- BeHgGeSe4 (I-4): r²SCAN hole effective mass (harmonic mean over directions) 0.278 m_0, VRH shear modulus G 23.62 GPa, Hill-averaged Young's modulus 60.16 GPa, elastic stiffness coefficient c11 64.74 GPa, elastic stiffness coefficient c12 29.00 GPa
- Pb2SnTiO6 (lead tin titanium oxide) (P4mm): r²SCAN hole effective mass (harmonic mean over directions) 0.633 m_0, energy relative to the Fm-3m phase -18.53 meV atom⁻¹
- Cu2TeI6 (R-3): optB88-vdW (remark: doubtful) hole effective mass (harmonic mean over directions) 0.598 m_0
- CaZrSeO6 (P312): PBEsol (remark: doubtful) hole effective mass (harmonic mean over directions) 5.950 m_0
- ordered RbTe0.75Se0.25 (Pm): revTPSS hole effective mass (harmonic mean over directions) 0.660 m_0, median photon energy hν for optical transitions 4.718 eV
- Cs4Rb4ZnHgBi4 (C2/m), at 0.5 GPa: HSE06 (remark: doubtful) hole effective mass (harmonic mean over directions) 1.128 m_0
- Sr2Cu2MgO2Se2 (I4/mmm): PBEsol hole effective mass (harmonic mean over directions) 0.502 m_0
- HAlSO5 (C2/c): PBEsol (remark: doubtful) hole effective mass (harmonic mean over directions) 2.440 m_0